First-principles data

- polar orthorhombic HfO2 in Pca2_1, complex formed by a N atom occupying an O lattice site and a N atom occupying an O lattice site, charge -1, spin 1/2, on the O site with 3 Hf at a mean 2.10 Å and the O site with 4 Hf at a mean 2.18 Å, about C1 symmetry, nucleus: Hf with 6 O at 2.04 to 2.27 Å and 1 N at 2.17 Å, 2.17 Å from the atom with the most spin: DFT-HSE06 (remark: this charge is never the stable one; the electron may be partly the host's own; the isotropic part lacks core polarization) isotropic ¹⁷⁷Hf hyperfine coupling a -22.9 MHz, axial ¹⁷⁷Hf hyperfine coupling b (A∥ = a + 2b) -0.45 MHz